When As1 Ga7 P2 Sb4 [R3m, rhombohedral] is calculated with GGA-PBEsol, the calculated bandgap energy is 0.00 eV.
When Al1 Ni2 Pd1 [P4/mmm, tetragonal] (under an applied pressure of 2.5 GPa) is calculated with GGA-PBEsol, the calculated bandgap energy is 0.00 eV.
When B6 Ta1 Zr2 [P6/mmm, hexagonal] is calculated with HSE06, the calculated bandgap energy is 0.00 eV.
We ran r2SCAN+rVV10 on Cu5 Se1 Zn1 [P4/mmm, tetragonal] and found that its calculated bandgap energy is 0.00 eV.